Computed values

BiScSe3 (space group P2_1/m) was studied in GGA-PBEsol, where its bulk modulus B0 equals 29 GPa.

Within EAM (force field), TaPt (space group P4/nmm) (remark: doubtful: it relaxed to a cell whose proportions differ from the given one's by over 8%) is found to have a bulk modulus B0 of 191 GPa.

Rh3MgB (space group P6_3/mmc) was studied in PET-OMAD-S (machine-learned potential), where its bulk modulus B0 equals 181 GPa.

Within GGA-PBEsol, Sn2GeSiO8 (space group Cmm2) is found to have a bulk modulus B0 of 217 GPa.

Cu2Ca (space group Imma) was studied in GGA-PBEsol, where its bulk modulus B0 equals 67 GPa.

Within MACE-MPA-0 (machine-learned potential), Al6PdCa (space group P4/mmm) is found to have a bulk modulus B0 of 75 GPa.

Al2CuAg3 (space group P3m1) was studied in HSE06 hybrid DFT, where its bulk modulus B0 equals 92 GPa.

Ta5Sc (space group Cmmm) was studied in HSE06 hybrid DFT, where its bulk modulus B0 equals 161 GPa.

Within DFT-LDA, AlTi2YC (space group P4/mmm) is found to have a bulk modulus B0 of 132 GPa.

Within PET-MAD-S 1.6 (machine-learned potential), Ag2CaSe2 (space group P-3m1) is found to have a bulk modulus B0 of 55 GPa.

CuSbS (space group Pmn2_1) was studied in HSE06 hybrid DFT, where its bulk modulus B0 equals 67 GPa.

MnNi4Ge3 (space group Im-3m) was studied in HSE06 hybrid DFT (remark: not the ground state), where its bulk modulus B0 equals 164 GPa.

Within GGA-PBEsol, PdSrSb (space group P-6m2) is found to have a bulk modulus B0 of 60 GPa.

Within PET-MAD-S 1.6 (machine-learned potential), BiZnCsF6 (space group P312) is found to have a bulk modulus B0 of 29 GPa.

Within GGA-PBEsol, BaS2 (space group I4/mcm) is found to have a bulk modulus B0 of 48 GPa.

TlKI2 (space group R3m) was studied in HSE06 hybrid DFT, where its bulk modulus B0 equals 12 GPa.